Computed values

FeIr3Pd3 [Cm] was studied in HSE06 (remark: not the ground state), where its magnetization M equals 0.79 Bohr magnetons per atom.